Calculations on YRh2Sn(100) surface (space group I4/mmm, #139) (6.7 Å thick layer) with r2SCAN+SOC yield a work function of 3.67 eV.